Simulation summary

| compound | case | functional | remark | result |
|---|---|---|---|---|
| amorphous HfO2/amorphous In3GaZn2O8 heterostructure | Zn atom (bonded to 4 O at 1.89 to 1.98 Å; 3.9 Å from the defect's centre; 0.3 Å into the amorphous In3GaZn2O8 from the interface) at interstitial O (charge 0; 0.4 Å into the amorphous In3GaZn2O8 from the interface) in a stack | HSE06 ΔSCF | atoms' shifts narrowly missed their lab check; one small model of the interface | Zn 2p BE shift (reference: mean peak position inside the amorphous In3GaZn2O8, defect absent) -0.08 eV |
| non-crystalline InGaZnO4 | Zn atom (neighbours O at 1.96, 2.12 and 2.15 Å; H at 1.78 Å; nearest metal Zn at 2.51 Å; 1.56 Å from the defect) at an O vacancy holding one H (charge -1; as H on metal; the missing O was bonded to 1 Ga and 3 Zn; nearest metals Zn at 1.6 Å, Zn at 1.8 Å, Ga at 1.9 Å, Zn at 2.0 Å and In at 3.4 Å) | LAK ΔSCF on r²SCAN geometries | not checked against measurements; a learned potential made the glass; metals trap two of the electrons, and in HSE06 such forms are almost never as stable as charge +1; without the cell's charged background, about 0.2 eV higher per unit of positive charge | ΔE_B(Zn 2p) with respect to the pristine-film Zn average -0.03 eV |
| amorphous oxide of Ga and Zn in the atomic ratio 1:2 | Zn atom (with a share of the trapped electrons; neighbours O at 1.92, 2.03 and 2.25 Å; nearest metal Ga at 2.37 Å; 2.36 Å from the defect) at interstitial H (charge -1; as a hydroxyl; nearest metals Zn at 2.3 Å, Zn at 2.4 Å, Zn at 2.4 Å, Zn at 2.7 Å and Ga at 2.9 Å) | LAK ΔSCF on r²SCAN geometries | not checked against measurements; a learned potential made the glass; it may ionize in a larger cell; metals trap two of the electrons, and in HSE06 such forms are almost never as stable as charge +1; includes a lasting rearrangement of the glass; without the cell's charged background, about 0.2 eV higher per unit of positive charge | ΔE_B(Zn 2p) with respect to the pristine-film Zn average -0.21 eV |
| amorphous oxide of Ga and Zn in the atomic ratio 1:5 | Zn atom (neighbours O at 1.88, 1.89 and 1.93 Å; nearest metal Zn at 2.64 Å; 2.19 Å from the defect) at an O vacancy (charge +2; the missing O was bonded to 1 Ga and 2 Zn; nearest metals Zn at 2.2 Å, Zn at 2.3 Å, Ga at 2.7 Å, Ga at 3.1 Å and Zn at 3.3 Å) | r²SCAN ΔSCF | not checked against measurements; a learned potential made the glass; includes a lasting rearrangement of the glass; without the cell's charged background, about 0.2 eV higher per unit of positive charge | ΔE_B(Zn 2p) with respect to the pristine-film Zn average 0.90 eV |
| amorphous In-Ga-Zn oxide (In:Ga:Zn = 1:1:4) | Zn atom (with a share of the trapped electrons; neighbours O at 2.01, 2.05 and 2.08 Å; nearest metal Zn at 2.44 Å; 4.5 Å from the defect) at interstitial H (charge -1; as a hydroxyl; nearest metals Zn at 2.3 Å, Zn at 2.5 Å, Zn at 2.5 Å, Zn at 2.6 Å and Zn at 2.9 Å) | r²SCAN ΔSCF | not checked against measurements; a learned potential made the glass; metals trap two of the electrons, and in HSE06 such forms are almost never as stable as charge +1; includes a lasting rearrangement of the glass; without the cell's charged background, about 0.2 eV higher per unit of positive charge | ΔE_B(Zn 2p) with respect to the pristine-film Zn average 0.10 eV |
| amorphous In-Zn oxide (In:Zn = 1:2) | Zn atom (neighbours O at 1.86, 1.88 and 1.93 Å; nearest metal Zn at 2.86 Å; 2.34 Å from the defect) at an O vacancy (charge +2; the missing O was bonded to 2 In and 2 Zn; nearest metals Zn at 2.1 Å, Zn at 2.3 Å, In at 2.4 Å, In at 2.4 Å and Zn at 2.8 Å) | r²SCAN ΔSCF | not checked against measurements; a learned potential made the glass; includes a lasting rearrangement of the glass; without the cell's charged background, about 0.2 eV higher per unit of positive charge | ΔE_B(Zn 2p) with respect to the pristine-film Zn average 0.80 eV |
| amorphous phase of In-Ga-Zn-O with 1:3:6 cation stoichiometry | Zn atom (with a share of the trapped electrons; neighbours O at 1.97, 2.06 and 2.17 Å; nearest metal Zn at 2.51 Å; 3.75 Å from the defect) at interstitial H (charge -1; as a hydroxyl; nearest metals Zn at 2.3 Å, Zn at 2.3 Å, Zn at 2.6 Å, Zn at 2.7 Å and In at 2.8 Å) | r²SCAN ΔSCF | not checked against measurements; a learned potential made the glass; metals trap two of the electrons, and in HSE06 such forms are almost never as stable as charge +1; without the cell's charged background, about 0.2 eV higher per unit of positive charge | ΔE_B(Zn 2p) with respect to the pristine-film Zn average 0.31 eV |